First-principles data

## Al7 As2 P5 in I-4m2
MACE-MPA-0+D3(BJ) (machine-learned potential) results
remark: without LO-TO splitting
highest-frequency Γ mode without LO–TO splitting: 457 cm-1

## N5 Nb1 Zr4 in R-3m
PBEsol results
formation energy from the elements: -1.82 eV atom⁻¹

## Al1 Ca2 Nb1 O6 in Fm-3m, constrained to the Sr<sub>2</sub>AlNbO<sub>6</sub> lattice
HSE06 results
calculated minimum vertical band gap: 4.532 eV
polycrystalline shear modulus in the Voigt-Reuss-Hill approximation: 98.97 GPa
Hill-averaged Young's modulus: 245.6 GPa
elastic modulus C<sub>11</sub>: 275.7 GPa
elastic modulus C<sub>12</sub>: 98.92 GPa
elastic modulus C<sub>44</sub>: 106.7 GPa

## Au1 Mg4 Pd1 Pt2 in R-3m
r2SCAN+rVV10+SOC results
density of states within about 0.2 eV of the Fermi energy: 0.327 states/eV per atom

## Al1 As2 Ga3 N2 in Pm
RPA@r2SCAN results
formation energy from the elements: -0.39 eV atom⁻¹

## Al4 As3 In2 N3 in P3m1
N12 results
formation energy from the elements: -0.11 eV atom⁻¹

## Cu4 Se5 Te1 in I4/m
AM05 results
density of states within about 0.2 eV of the Fermi energy: 0.515 states/eV per atom

## Mg2 Mn1 Se3 in Imm2, pressurized to 4 GPa
HSE06 results
magnetic moment: 0.83 μB/atom